Relaxed structures from a DFT study of interstitial Be at the In core of the 90° Shockley partial in InP (F-43m)

They can include metastable forms and reference structures, such as a clean host or a free molecule. Learned potentials proposed many of the starting structures, and made any amorphous part.

The defect in the dipole's cell (BeIn288P288, charge +3, net moment 1 μB), relaxed in r2SCAN:
577
Lattice="20.4103 -20.5032 0.021 22.9027 20.5032 -0.0398 0 0 16.707" pbc="T T T"
P 16.275 -14.082 0.014
In 18.691 -13.223 0.011
In 25.89 -13.189 0.016
P 11.416 -10.665 0.024
P 18.669 -10.66 0.012
P 25.875 -10.646 0.015
In 13.844 -9.813 0.017
In 21.085 -9.813 0.012
In 28.279 -9.819 0.024
P 21.137 -7.254 0.01
P 28.304 -7.268 0.019
P 13.901 -7.241 0.016
In 8.953 -6.377 0.007
In 16.335 -6.391 0.01
In 23.547 -6.392 0.01
In 30.703 -6.43 0.035
P 30.779 -3.866 0.017
P 37.688 -3.924 0.001
P 16.494 -3.831 0.007
P 23.696 -3.833 0
In 11.302 -2.977 0.025
In 18.944 -2.981 0.004
In 26.105 -2.955 -0.003
P 19.352 -0.445 0.002
Be 15.247 0.72 0.01
P 14.974 2.834 0.008
P 36.874 2.944 -0.007
P 22.076 2.995 0
In 10.274 3.949 0.044
In 17.324 3.862 0.012
In 24.498 3.875 -0.006
P 17.416 6.405 0.02
P 24.601 6.428 0
P 31.883 6.364 0.041
P 10.265 6.472 0.01
In 12.675 7.261 0.018
In 19.819 7.266 0.006
In 27.024 7.272 0.003
In 34.305 7.252 -0.006
P 12.657 9.792 0.012
P 19.831 9.819 0.011
P 27.054 9.835 -0.005
In 15.048 10.64 0.048
In 22.229 10.691 -0.005
In 29.473 10.687 0.006
P 22.177 13.251 -0.015
P 29.441 13.257 -0.019
In 17.391 14.034 0.002
In 24.581 14.106 -0.025
In 19.632 17.5 -0.034
P 10.746 -0.429 0.095
In 31.869 3.784 0.114
P 15.005 13.182 0.099
In 33.18 -3.082 0.292
P 33.923 -0.611 0.9
P 35.995 -0.624 1.739
P 15.666 -0.297 1.85
P 12.767 -3.746 2.017
In 15.26 -2.853 2.017
P 30.044 -0.496 2.011
P 7.133 -0.416 2.037
P 22.967 -0.429 2.044
In 4.7 0.441 2.037
In 25.406 0.453 1.989
In 40.855 0.457 2.016
In 23.22 17.521 2.037
P 22.862 20.072 1.994
P 17.625 -17.498 2.083
In 20.03 -16.636 2.081
P 19.909 -14.081 2.092
P 27.086 -14.057 2.09
In 15.025 -13.262 2.105
In 22.311 -13.229 2.092
P 15.036 -10.681 2.113
P 22.283 -10.674 2.096
P 29.453 -10.678 2.114
In 31.862 -9.89 2.109
In 10.212 -9.77 2.116
In 17.459 -9.815 2.104
In 24.68 -9.809 2.103
P 31.844 -7.358 2.107
P 24.719 -7.257 2.098
P 10.229 -7.177 2.097
P 17.519 -7.245 2.108
In 19.948 -6.401 2.1
In 27.12 -6.416 2.1
In 12.675 -6.331 2.072
P 27.225 -3.86 2.085
P 5.207 -3.826 2.093
P 20.106 -3.842 2.101
In 36.508 -3.135 2.103
In 22.533 -2.967 2.085
In 29.622 -3.037 2.101
In 7.624 -2.948 2.095
In 18.152 0.436 2.058
P 4.396 2.991 2.066
P 18.49 2.982 2.09
P 25.719 2.999 2.064
P 11.438 3.104 2.143
In 35.539 3.726 2.08
In 13.869 3.836 2.07
In 28.173 3.83 2.075
In 6.756 3.907 2.061
In 20.897 3.861 2.082
P 35.505 6.324 2.07
P 13.855 6.388 2.089
P 21 6.414 2.094
P 28.246 6.398 2.083
In 30.678 7.242 2.132
In 9.062 7.29 2.098
In 16.243 7.261 2.107
In 23.406 7.285 2.087
P 16.244 9.801 2.127
P 23.432 9.843 2.085
P 30.704 9.826 2.095
In 18.636 10.666 2.099
In 25.843 10.697 2.081
P 18.583 13.216 2.098
P 25.803 13.259 2.068
In 20.969 14.093 2.076
In 28.216 14.115 2.072
P 20.836 16.65 2.053
In 34.223 -6.529 2.231
P 33.032 2.887 2.252
P 34.161 -3.994 2.415
In 11.018 0.623 2.431
In 32.347 0.42 2.653
P 39.555 -0.431 4.026
In 28.829 0.432 4.045
In 37.074 0.435 3.981
P 16.413 -3.75 4.149
P 3.524 -0.444 4.109
P 19.351 -0.428 4.135
P 26.442 -0.434 4.136
In 1.115 0.445 4.12
In 14.776 0.484 4.109
In 21.794 0.451 4.131
In 8.352 0.602 4.059
P 36.846 2.978 4.146
In 39.283 3.848 4.123
P 24.43 16.654 4.132
In 19.631 17.534 4.126
P 21.218 -17.507 4.172
In 23.608 -16.643 4.172
P 16.273 -14.095 4.184
P 23.5 -14.093 4.183
In 18.689 -13.232 4.179
In 25.886 -13.231 4.186
P 11.421 -10.673 4.197
P 18.673 -10.67 4.187
P 25.851 -10.686 4.19
In 28.245 -9.856 4.197
In 13.834 -9.768 4.193
In 21.087 -9.819 4.185
P 21.139 -7.261 4.186
P 28.248 -7.321 4.192
P 13.862 -7.176 4.195
In 30.662 -6.588 4.202
In 23.545 -6.395 4.185
In 9.019 -6.259 4.184
In 16.304 -6.333 4.17
P 30.639 -4.067 4.175
P 37.698 -3.897 4.203
P 23.687 -3.839 4.177
P 9.049 -3.639 4.167
In 3.925 -2.988 4.168
In 11.623 -2.966 4.168
In 18.901 -2.962 4.173
In 26.094 -2.98 4.171
P 12.423 -0.509 4.207
P 14.966 3.017 4.196
P 22.096 2.998 4.156
P 29.359 2.951 4.187
P 7.899 3.116 4.179
In 17.37 3.869 4.186
In 24.518 3.867 4.151
In 10.263 3.997 4.217
P 17.421 6.415 4.196
P 24.62 6.428 4.165
P 31.88 6.357 4.244
P 10.273 6.512 4.211
In 34.309 7.239 4.165
In 12.686 7.283 4.167
In 19.822 7.273 4.183
In 27.04 7.285 4.167
P 12.654 9.816 4.183
P 19.832 9.822 4.185
P 27.078 9.855 4.164
In 15.057 10.628 4.219
In 22.229 10.69 4.175
In 29.499 10.729 4.175
P 22.172 13.245 4.164
P 29.501 13.315 4.155
In 17.393 14.053 4.19
In 24.572 14.099 4.154
In 31.852 3.777 4.335
P 15.026 13.161 4.271
In 32.924 -3.118 4.495
P 32.249 -0.63 5.131
In 10.655 0.453 5.795
P 30.171 -0.631 5.955
P 36.123 -0.494 6.132
P 7.059 -0.397 6.099
In 40.782 0.443 6.121
P 22.804 20.07 6.137
In 29.584 -3.125 6.249
In 7.604 -2.92 6.218
P 15.843 -0.412 6.246
P 22.919 -0.419 6.247
In 4.641 0.434 6.207
In 25.341 0.468 6.244
P 4.363 2.988 6.246
In 28.132 3.859 6.246
P 25.804 13.256 6.24
In 20.967 14.103 6.248
In 28.215 14.112 6.236
P 20.821 16.659 6.22
In 23.206 17.525 6.213
P 17.588 -17.507 6.256
In 19.999 -16.642 6.254
P 19.892 -14.086 6.271
P 27.075 -14.049 6.289
In 15.07 -13.214 6.275
In 22.296 -13.232 6.269
P 22.273 -10.677 6.277
P 29.45 -10.655 6.294
P 15.052 -10.644 6.275
In 31.864 -9.879 6.3
In 10.215 -9.773 6.282
In 17.473 -9.788 6.268
In 24.67 -9.816 6.276
P 24.706 -7.266 6.277
P 31.849 -7.342 6.31
P 10.227 -7.177 6.274
P 17.516 -7.218 6.255
In 19.949 -6.391 6.268
In 27.108 -6.442 6.283
In 12.667 -6.314 6.311
P 27.189 -3.891 6.273
P 5.199 -3.829 6.251
P 20.097 -3.831 6.256
In 22.527 -2.961 6.26
In 36.504 -3.041 6.276
In 15.262 -2.932 6.295
In 18.272 0.45 6.257
P 11.457 2.965 6.346
P 18.541 3.001 6.266
P 25.689 3.01 6.255
In 6.711 3.914 6.265
In 13.851 3.923 6.275
In 20.945 3.869 6.251
In 35.637 3.851 6.278
P 21.02 6.425 6.266
P 28.234 6.419 6.264
P 35.557 6.412 6.255
P 13.846 6.452 6.268
In 9.044 7.319 6.283
In 16.255 7.277 6.284
In 23.426 7.286 6.255
In 30.665 7.266 6.308
P 16.244 9.816 6.309
P 23.441 9.844 6.259
P 30.7 9.843 6.27
In 18.641 10.666 6.272
In 25.852 10.694 6.253
P 18.589 13.212 6.27
In 34.238 -6.521 6.375
P 12.741 -3.715 6.358
P 33.219 2.946 6.432
P 34.189 -3.98 6.49
In 33.843 0.469 6.821
In 29.123 0.441 8.194
In 37.356 0.411 8.169
P 21.195 -17.509 8.342
In 23.58 -16.635 8.344
P 8.845 -3.801 8.334
In 3.936 -2.984 8.341
P 3.458 -0.45 8.276
P 26.629 -0.423 8.259
P 39.744 -0.444 8.27
In 1.044 0.438 8.283
In 7.989 0.449 8.29
In 21.784 0.457 8.344
In 14.986 0.698 8.348
P 36.874 2.943 8.346
P 7.887 3.011 8.342
P 29.39 2.981 8.314
In 24.51 3.878 8.348
In 39.285 3.862 8.323
In 34.306 7.253 8.348
P 27.056 9.835 8.348
In 22.252 10.715 8.348
P 22.179 13.266 8.339
P 29.436 13.253 8.334
In 24.581 14.109 8.328
P 24.435 16.663 8.304
In 19.632 17.504 8.319
P 16.277 -14.081 8.367
P 23.498 -14.082 8.358
In 18.691 -13.216 8.363
In 25.875 -13.183 8.36
P 11.416 -10.663 8.377
P 18.666 -10.651 8.364
P 25.871 -10.641 8.366
In 13.84 -9.799 8.372
In 21.083 -9.808 8.365
In 28.272 -9.803 8.381
P 28.303 -7.256 8.375
P 13.893 -7.22 8.372
P 21.131 -7.247 8.363
In 8.943 -6.373 8.357
In 16.334 -6.387 8.364
In 23.543 -6.386 8.363
In 30.707 -6.434 8.389
P 30.783 -3.869 8.37
P 37.688 -3.92 8.354
P 16.48 -3.821 8.36
P 23.688 -3.825 8.353
In 11.281 -2.956 8.376
In 18.937 -2.978 8.358
In 26.099 -2.951 8.351
P 19.371 -0.442 8.359
In 12.305 1.207 8.406
P 22.091 3.002 8.354
P 15.131 3.225 8.363
In 10.208 3.972 8.358
In 17.515 4 8.36
P 24.608 6.432 8.353
P 31.883 6.365 8.394
P 10.256 6.485 8.364
P 17.483 6.517 8.372
In 12.669 7.277 8.36
In 19.882 7.33 8.359
In 27.03 7.273 8.356
P 12.652 9.804 8.364
P 19.854 9.868 8.364
In 15.048 10.646 8.4
In 29.474 10.685 8.359
In 17.391 14.039 8.355
P 10.419 -0.472 8.508
In 31.867 3.784 8.467
P 15.005 13.187 8.451
In 33.183 -3.083 8.646
P 33.928 -0.611 9.254
P 36 -0.623 10.094
P 17.618 -17.5 10.44
In 20.021 -16.634 10.442
P 19.905 -14.079 10.447
P 27.067 -14.043 10.44
In 22.307 -13.225 10.45
P 22.281 -10.671 10.45
P 24.718 -7.255 10.449
P 10.227 -7.174 10.446
In 12.667 -6.312 10.431
P 27.224 -3.856 10.437
P 5.182 -3.843 10.444
P 12.743 -3.707 10.393
In 22.527 -2.961 10.442
In 7.588 -2.947 10.436
In 15.268 -2.942 10.428
P 6.914 -0.452 10.383
P 30.043 -0.496 10.362
P 22.952 -0.421 10.42
In 4.538 0.438 10.386
In 25.396 0.455 10.352
In 40.848 0.455 10.383
P 4.345 2.994 10.412
P 11.466 2.972 10.39
P 25.715 3.001 10.426
In 35.541 3.726 10.433
In 28.171 3.831 10.432
In 6.694 3.925 10.402
P 35.506 6.325 10.424
P 21.017 6.424 10.45
P 28.246 6.399 10.44
In 9.045 7.302 10.447
In 23.42 7.289 10.445
P 23.436 9.845 10.44
P 30.704 9.826 10.45
In 25.846 10.694 10.436
P 25.795 13.253 10.422
In 20.969 14.098 10.432
In 28.206 14.103 10.424
P 20.832 16.653 10.409
In 23.215 17.523 10.395
P 22.854 20.074 10.375
In 15.027 -13.26 10.458
P 15.036 -10.678 10.463
P 29.449 -10.671 10.466
In 31.862 -9.896 10.471
In 10.212 -9.769 10.468
In 17.458 -9.805 10.46
In 24.678 -9.807 10.456
P 31.846 -7.363 10.464
P 17.511 -7.231 10.472
In 19.944 -6.397 10.456
In 27.118 -6.411 10.456
P 20.097 -3.834 10.459
In 36.511 -3.135 10.458
In 29.623 -3.038 10.453
P 15.828 -0.416 10.461
In 18.26 0.452 10.453
P 18.533 3.002 10.457
In 13.863 3.935 10.453
In 20.938 3.87 10.452
P 13.846 6.461 10.459
In 30.679 7.242 10.487
In 16.258 7.281 10.464
P 16.245 9.819 10.483
In 18.64 10.677 10.456
P 18.583 13.226 10.453
In 34.225 -6.53 10.587
P 33.032 2.888 10.605
P 34.163 -3.995 10.769
In 32.347 0.42 11.003
In 10.639 0.503 11.077
In 37.075 0.434 12.34
In 8.164 0.609 12.329
P 39.555 -0.431 12.395
In 28.829 0.432 12.398
P 21.215 -17.507 12.533
In 23.603 -16.641 12.538
P 16.274 -14.096 12.538
P 23.497 -14.092 12.542
In 18.69 -13.233 12.536
In 25.882 -13.227 12.547
P 11.42 -10.673 12.549
P 18.673 -10.671 12.539
P 25.85 -10.684 12.545
In 13.834 -9.769 12.542
In 21.087 -9.82 12.54
P 21.139 -7.262 12.538
P 28.248 -7.322 12.546
P 13.863 -7.177 12.543
In 23.545 -6.396 12.538
In 9.017 -6.266 12.533
P 30.64 -4.068 12.527
P 23.687 -3.84 12.528
P 9.04 -3.643 12.503
In 3.923 -2.99 12.525
In 18.903 -2.963 12.541
In 26.094 -2.98 12.525
P 3.518 -0.444 12.527
P 26.443 -0.434 12.492
In 1.108 0.445 12.51
In 21.79 0.45 12.526
P 14.963 3.025 12.537
P 22.094 2.997 12.538
P 29.359 2.951 12.542
P 36.846 2.978 12.502
P 7.866 3.131 12.501
In 39.283 3.847 12.482
In 17.373 3.873 12.542
In 24.517 3.866 12.519
In 10.248 3.958 12.498
P 24.619 6.427 12.528
P 10.272 6.481 12.525
In 34.309 7.239 12.519
In 19.824 7.274 12.535
In 27.04 7.284 12.525
P 19.832 9.822 12.538
P 27.078 9.854 12.521
In 22.229 10.69 12.528
In 29.499 10.726 12.53
P 22.171 13.245 12.519
P 29.498 13.312 12.507
In 17.392 14.052 12.548
In 24.572 14.098 12.508
P 24.429 16.654 12.488
In 19.631 17.534 12.486
In 28.245 -9.858 12.555
In 30.662 -6.589 12.556
In 16.306 -6.336 12.556
P 37.698 -3.898 12.561
P 16.415 -3.752 12.575
In 11.609 -2.982 12.581
P 12.394 -0.494 12.627
P 19.342 -0.426 12.569
In 14.79 0.491 12.594
P 17.421 6.417 12.551
P 31.88 6.357 12.598
In 12.68 7.279 12.56
P 12.649 9.812 12.553
In 15.054 10.625 12.58
P 15.024 13.159 12.629
In 31.852 3.776 12.688
In 32.924 -3.119 12.848
P 32.25 -0.631 13.481
P 30.173 -0.631 14.306
P 36.118 -0.496 14.487
P 7.218 -0.394 14.483
In 40.789 0.444 14.49
P 22.813 20.069 14.526
P 17.594 -17.506 14.615
In 20.007 -16.645 14.619
P 19.895 -14.089 14.628
P 27.087 -14.044 14.644
In 15.069 -13.218 14.627
In 22.3 -13.235 14.631
P 22.274 -10.68 14.632
P 29.456 -10.675 14.641
P 15.053 -10.65 14.624
In 10.214 -9.774 14.636
In 17.475 -9.8 14.624
In 24.671 -9.82 14.633
P 24.707 -7.27 14.629
P 10.228 -7.179 14.625
P 17.526 -7.235 14.62
In 19.955 -6.397 14.624
In 27.109 -6.446 14.638
P 27.19 -3.895 14.625
P 5.215 -3.821 14.602
P 20.107 -3.839 14.614
In 29.583 -3.125 14.6
In 22.534 -2.968 14.617
In 36.502 -3.042 14.632
In 7.633 -2.944 14.571
P 22.934 -0.428 14.618
In 4.755 0.444 14.565
In 25.351 0.466 14.604
P 4.4 2.99 14.596
P 18.492 2.985 14.637
P 25.693 3.008 14.617
P 11.435 3.127 14.618
In 6.747 3.924 14.635
In 20.904 3.859 14.621
In 28.134 3.858 14.603
In 35.635 3.85 14.632
P 13.856 6.408 14.644
P 21.002 6.413 14.623
P 28.234 6.418 14.621
P 35.555 6.411 14.609
In 9.066 7.292 14.628
In 16.249 7.266 14.645
In 23.411 7.281 14.614
P 23.435 9.839 14.614
P 30.7 9.842 14.625
In 18.639 10.657 14.629
In 25.848 10.694 14.608
P 18.589 13.204 14.626
P 25.807 13.258 14.594
In 20.967 14.098 14.604
In 28.22 14.116 14.591
P 20.825 16.656 14.577
In 23.21 17.523 14.573
In 31.862 -9.876 14.665
P 31.847 -7.341 14.667
In 34.236 -6.522 14.732
In 12.674 -6.335 14.667
P 12.762 -3.745 14.728
In 15.26 -2.858 14.706
In 18.155 0.441 14.657
In 11.6 0.638 14.719
In 13.882 3.87 14.664
In 30.665 7.266 14.663
P 16.243 9.804 14.666
P 34.186 -3.981 14.845
P 33.218 2.945 14.786
P 15.653 -0.295 14.866
In 33.839 0.469 15.174
In 29.133 0.439 16.546
In 37.35 0.412 16.523
P 3.563 -0.433 16.641
P 26.644 -0.429 16.611
P 39.735 -0.449 16.625
In 1.117 0.439 16.642
In 8.258 0.447 16.636
P 21.227 -17.51 16.698
In 23.619 -16.645 16.706
P 23.513 -14.089 16.713
P 8.864 -3.805 16.692
In 3.958 -2.979 16.698
In 21.765 0.45 16.695
P 7.944 3 16.692
P 29.395 2.979 16.668
In 39.285 3.862 16.678
P 24.453 16.666 16.658
